First-principles data

Compound & Space group & Case & Functional & Remark & Result \\
\hline
t-Hf$_{0.5}$Zr$_{0.5}$O$_2$ (space group P42/nmc) with 3.12% Mg on cation sites, 1.56% compensating V_O and 1.56% uncompensated V_O, each per O site & - & stress-free, one quasi-random Zr16Hf15MgO62 cell & r2SCAN+rVV10 & the atoms moved further after the cell was relaxed, which leaves some stress & ρ 8.069 g/cm^3 \\
Al & Fm$\bar{3}$m & gallium atoms randomly occupying aluminum lattice sites, 5.8 per 100 lattice sites & DFT-PBEsol & - & mass density 3.02 g/cm^3; volumetric strain with respect to the ideal crystal with an equal number of sites (error bar of at least 0.5 percentage points) 0.0 % \\
Cu & Fm$\bar{3}$m & tungsten atoms randomly occupying copper lattice sites, 2.9 per 100 lattice sites & DFT-PBEsol & - & mass density 9.71 g/cm^3; volumetric strain with respect to the ideal crystal with an equal number of sites (error bar of at least 0.5 percentage points) 1.7 % \\
Ru & P63/mmc & randomly placed Ar atoms on Ru sites, 6.2 per 100 lattice sites & DFT-PBEsol & - & mass density 11.8 g/cm^3; volumetric strain with respect to the ideal crystal with an equal number of sites (error bar of at least 0.5 percentage points) 3.2 % \\
solid Ga(C7H14NOS)3 (C7H14NOS has SMILES CC(C)N(C(=O)[S-])C(C)C) & - & molecular crystal, space group P-1, 2 formula units per primitive cell, hypothetical packing copied from the In analogue & rev-vdW-DF2 & - & mass density 1.343 g/cm^3; lowest optic mode frequency at the Brillouin-zone centre 22 1/cm \\
tetragonal (P42/nmc) Hf$_{0.5}$Zr$_{0.5}$O$_2$:Ho with Ho at a cation-site fraction of 12.5% and compensating V_O at an O-site fraction of 3.12% & - & stress-free, one quasi-random Hf14Zr14Ho4O62 cell & r2SCAN+rVV10 & - & ρ 8.380 g/cm^3; effective polar phonon wavenumber 240 1/cm \\